Formula, Space group, Case, Theory, Remark, Formation enthalpy [eV]
W2Mo, "P-3m1, no. 164", "v_Mo^0 center, 27-atom cell, Mo-rich", r²SCAN+SOC, doubtful: it includes the strain energy of another functional's geometry, 3.34